DFT results

tetragonal Bi$_{2}$OSe$_{2}$(100) surface [P4/nmm, tetragonal], 6.1-Å-thick slab | DFT-PBEsol | electron affinity (EA): 4.76 eV